Calculated properties

Calculations on NaBiW2O8 (C2/m) with r²SCAN yield a formation enthalpy of -2.17 eV/atom.
With DFT-LDA, we obtain for As substituting for Te in LaYO2Te (I4mm) (1 in 5) (remark: doubtful: differences from other cells or methods may come from unequal k-meshes, smearings or other settings) a maximum site-projected spin moment of 0.056 μB.